LAK ΔSCF on r2SCAN geometries predicts that a Ga atom (neighbours O at 1.86, 1.87, 1.90, 1.95 and 2.17 Å; nearest metal In at 3.04 Å; 2.59 Å from the defect) at interstitial H (charge +1; as a hydroxyl; nearest metals Ga at 2.4 Å, Ga at 2.6 Å, Zn at 2.6 Å, Zn at 2.9 Å and Ga at 3.0 Å) in low-density a-InGaZnO4 model with ρ = 5.53 g·cm⁻³ (remark: not checked against measurements; a learned potential made the glass; without the cell's charged background, about 0.2 eV higher per unit of positive charge) has a Ga 2p chemical shift in binding energy, referenced to the average of all Ga sites in the defect-free film of 0.23 eV.